First-principles data

Ge substituting for Bi (site 1 of 2) in KNaMg2Bi2 in P4mm (1 in 8) was studied in r2SCAN meta-GGA, where its substitution energy E_sub equals 1.37 eV.
Within DFT (PBEsol), Fe6AlGaB in P-6 is found to have a heat of formation of -0.21 eV per atom.
Within HSE12, the neutral N vacancy (site 2 of 5) in Sr3Ga3N5 in P-1 (supercell of 44 atoms) is found to have a theoretical maximum gap around the Fermi energy of 1.252 eV, a theoretical E_LUMO − E_HOMO of 0.919 eV, a total spin moment per cell of 1 μB and a maximum local spin moment of 0.082 μB.
Ca substituting for Ba in NiAs-type BaO in P63/mmc (1 in 18) was studied in HSE06 hybrid DFT, where its theoretical maximum gap around the Fermi energy equals 3.841 eV and its theoretical E_LUMO − E_HOMO equals 3.841 eV. Experiment gives undoped BaO (phase not stated) a band gap of 3.8 eV (123 to 303 K).
InAl5As6 in C2 was studied in HSE06 hybrid DFT (remark: doubtful: it includes the strain energy of another functional's geometry), where its heat of formation equals -0.59 eV per atom.
ZrIrSi in Pnma was studied in r2SCAN+rVV10, where its heat of formation equals -1.21 eV per atom.
The neutral W vacancy (5-fold site) in Ta2W2S7Te in P1 (24-site supercell, all Δμ = 0 relative to the elemental phases) was studied in HSE06+D3(BJ) (remark: doubtful: it includes the strain energy of another functional's geometry), where its energy of formation equals 3.90 eV.
Within r2SCAN meta-GGA, the neutral P vacancy (site 3 of 8) in In3GaP4 in R3m (48-site supercell, all Δμ = 0 relative to the elemental phases) (remark: doubtful: it includes the strain energy of another functional's geometry) is found to have an energy of formation of 2.74 eV.
the (10-10) delta-Pd2Al3 surface (7.3 Å thick) was studied in HSE06 hybrid DFT (remark: doubtful: it includes the strain energy of another functional's geometry), where its γ_surf equals 1.87 J/m².
the (0 1 0) Cu2GeTe3 surface in Imm2 (18.8 Å thick) was studied in HSE06 hybrid DFT (remark: doubtful: it includes the strain energy of another functional's geometry), where its γ_surf equals 0.25 J/m².
the (1 1 0) MgIrRhAl surface in F-43m (6.4 Å thick) was studied in r2SCAN meta-GGA, where its mean NN distance equals 2.564 Å, its film thickness (nucleus to nucleus) equals 4.824 Å and its shortest interatomic distance equals 2.519 Å.
the (0 0 1) Ti5NbIr6 surface in Immm (12.2 Å thick) was studied in DFT (PBEsol), where its γ_surf equals 2.87 J/m².
Within DFT (PBEsol), a Hf atom occupying a Zr lattice site in a sheet of ZrSe2I2 (dopant: Hf, 25%) is found to have an electron affinity χ of 4.43 eV.
Ti2RuNiGe2 in Pmn21 was studied in HSE06 hybrid DFT, where its D(E) averaged from about 0.4 eV below to about 0.4 eV above E_F equals 0.492 states/eV per atom.
Within HSE06 hybrid DFT, the (10-11) Cu3Si2 surface in R-3m (6.9 Å thick) is found to have a theoretical energy gap of 0.00 eV.
Within HLE17, PbAt2 in R-3m is found to have a theoretical energy gap of 2.38 eV.
the (1 1 0) Cu2CdSiS2Te2 surface in Fmm2 (5.8 Å thick) was studied in HSEsol, where its theoretical energy gap equals 1.70 eV.
Within DFT (PBEsol), CsRb3Se12 in P1 (remark: doubtful: it relaxed to a cell whose proportions differ from the given one's by over 8%) is found to have an effective mass of electrons of 0.73 m0.
Within MACE-MPA-0 (machine-learned potential), the neutral S vacancy (site 1 of 3) in Pb4S3Se in P2/m (32-site supercell, all Δμ = 0 relative to the elemental phases) (remark: doubtful: it includes the strain energy of another functional's geometry) is found to have an energy of formation of 2.01 eV.
A neutral F interstitial in CuSbF6 in R-3 (32-site supercell, all Δμ = 0 relative to the elemental phases) was studied in SevenNet-0 (machine-learned potential), where its energy of formation equals -1.44 eV.
A Sb atom occupying a Si lattice site (site 1 of 2) in Ti2SiMoC4 in P3m1 (sublattice concentration 1/6) was studied in DFT (PBEsol), where its D(E) averaged from about 0.4 eV below to about 0.4 eV above E_F equals 0.399 states/eV per atom.
A neutral Pt-on-Cu antisite in PtCuAl2 in Fm-3m (32-site supercell, all Δμ = 0 relative to the elemental phases) was studied in TM, where its energy of formation equals -1.10 eV.
Within DFT (PBEsol), an As atom occupying a Ge lattice site (next to 4 Si) in GeSi3 in Pm (sublattice concentration 1/8) is found to have a substitution energy E_sub of 0.28 eV.
Within r2SCAN meta-GGA, Ta6Ni7 in R-3m is found to have a unit cell dimension a of 4.828 Å, a length of lattice vector c of 26.28 Å, a crystal density of 14.05 g/cm^3, a mean NN distance of 2.526 Å and a shortest interatomic distance of 2.406 Å.